Task: estimate the HISS result for Ta₃GaC₂ (No. 194).
Answer: electronic density of states near the Fermi level (within about 0.4 eV) 0.145 states/eV per atom

Task: estimate the r2SCAN+SOC result for Hf8Zr2C7N (P1) (close pair).
Answer: electronic density of states near the Fermi level (within about 0.4 eV) 0.288 states/eV per atom

Q: What does hybrid DFT (HSE06) give for a Cl_B center (site 1 of 3) in Ta₃W₃B₄ (No. 8) (1 of 12 replaced)?
A: The electronic density of states near the Fermi level (within about 0.4 eV) is 0.306 states/eV per atom.

Q: What does rev-vdW-DF2 give for a Te_S center (site 2 of 3) in Ta₂PdS₆ (No. 12) (1 of 18 replaced)?
A: The electronic density of states near the Fermi level (within about 0.4 eV) is 0.146 states/eV per atom.

Task: estimate the DFT (LDA) result for a neutral Va_N center in TiVN (No. 156) (supercell of 27 atoms).
Answer: electronic density of states near the Fermi level (within about 0.4 eV) 0.689 states/eV per atom

Q: What does r2SCAN+SOC give for a neutral Cᵢ center in Ti₂NbC₂N (No. 107) (supercell of 30 atoms)?
A: The electronic density of states near the Fermi level (within about 0.4 eV) is 0.332 states/eV per atom.

Q: What does r2SCAN-L give for a Bi_Nb center (site 1 of 2) in Ta₃Nb₄N₇ (No. 139) (Bi doping level: 25%)?
A: The electronic density of states near the Fermi level (within about 0.4 eV) is 0.410 states/eV per atom.

Q: What does DFT-PBEsol give for Ag substituting for Zn in TiFe4Zn (F-43m) (1 in 4) (remark: doubtful)?
A: The electronic density of states near the Fermi level (within about 0.4 eV) is 0.826 states/eV per atom, the DOS spin polarization near EF is -1.04 %, the M_tot per cell is 22.68 μB and the max. atomic spin moment ms is 1.654 μB.

Q: What does DFT-PBEsol give for Mn₄C (No. 221) (remark: doubtful)?
A: The electronic density of states near the Fermi level (within about 0.4 eV) is 0.870 states/eV per atom, the DOS spin polarization near EF is 44.46 % and the max. atomic spin moment ms is 3.140 μB.

Task: estimate the hybrid DFT (HSE06) result for Ga substituting for Zn in MgZnSn (Cmc21) (1 in 8).
Answer: electronic density of states near the Fermi level (within about 0.4 eV) 0.247 states/eV per atom

Q: What does hybrid DFT (HSE06) give for a N_O center (next to 1 Ti) in Sr₃Ti₂O₆ (No. 139) (N doping level: 3.33%)?
A: The electronic density of states near the Fermi level (within about 0.4 eV) is 0.137 states/eV per atom.

Q: What does DFT (r2SCAN) give for an As_Sb center (site 2 of 3) in La₂Pd₃AuSb₄ (No. 21) (1 of 12 replaced)?
A: The electronic density of states near the Fermi level (within about 0.4 eV) is 0.358 states/eV per atom.

Task: estimate the DFT-PBEsol result for Sn substituting for Al in CoAl2 (P4/mmm) (1 in 16).
Answer: electronic density of states near the Fermi level (within about 0.4 eV) 0.480 states/eV per atom

Q: What does DFT (r2SCAN) give for an I_Te center (4-fold site) in rhombohedral Ir₃Te₈ (1 of 32 replaced)?
A: The electronic density of states near the Fermi level (within about 0.4 eV) is 0.264 states/eV per atom.

Task: estimate the DFT-PBEsol result for a neutral Zr vacancy (17-fold site) in Zr5Ge3O (P63/mcm) (36-atom cell).
Answer: electronic density of states near the Fermi level (within about 0.4 eV) 0.431 states/eV per atom

Q: What does r2SCAN+rVV10 give for Mg₄Ag₅Bi (No. 123) (remark: doubtful)?
A: The electronic density of states near the Fermi level (within about 0.4 eV) is 0.252 states/eV per atom.